First-principles data

LaTeCl in P4/nmm | PBE | density 5.79 g cm⁻³ | formation energy ΔEcp relative to the most competing phases -2 meV/atom | cohesive energy 4.68 eV atom⁻¹